DFT results

compound; symmetry; system; method; remark; result
(111) surface of TiN with a full oxygen overlayer where the next nitrogen layer would lie and hydrogen on every third oxygen atom; -; "surface Ti atom (bonded to 3 O, and to O and C of the adsorbate; 0.7 Å above the adsorbate-free surface's top heavy atom) beside intact adsorbed hexafluoroacetylacetone (enol), adsorbed at a surface density of 1.08 × 10¹⁴ per cm²"; r2SCAN on r2SCAN+rVV10 geometries; "an idealized termination; a bond of the surface opens"; "ground-state QTAIM charge of Ti 2.06 e; Bader atomic charge q(Ti) in the core-hole final state, hole charge counted 1.72 e"
TaC; Fm-3m; Ti migration by the vacancy mechanism, on Ta's site, paired with a vacancy of Ta; r²SCAN; -; "Bader charge on Ti at the saddle point 1.66 e; μ(Ti) at the transition state 0.0 μB; V_rel (saddle point) 4.0 Å³; minimum Ti-C distance at the transition state 2.09 angstrom; minimum Ti-Ta distance at the transition state 2.61 angstrom"